- monoclinic Ir(SO4)2 (C2/m): r2SCAN+rVV10 shifted to the HSE06 gap refractive index in the long-wavelength limit 1.98, electronic part of the relative permittivity (εel) 3.93, refractive index n (λ = 589 nm) 2.27, double refraction at long wavelengths 0.501, double refraction for 589 nm light 1.019, absorption threshold for vertical transitions at α = 1 μm⁻¹ 2.17 eV
- tetragonal Mg4Zn (I4/m): DFT (r2SCAN) rigidity modulus 11.9 GPa, E 32.7 GPa, negative ratio of transverse to axial strain 0.37, crystal density 2.63 g/cm^3, K 42.9 GPa, universal anisotropy index A^U 42
- trigonal WMoTe2Se2 (P-3m1): r2SCAN+rVV10 W–Se nearest-neighbor distance 2.55 angstrom, Mo–Te nearest-neighbor distance 2.70 angstrom
- monoclinic Pt5B2 (C2/c): DFT (r2SCAN) average atomic basin volume of platinum from Bader analysis 16.6 Å^3, average atomic basin volume of boron from Bader analysis 5.4 Å^3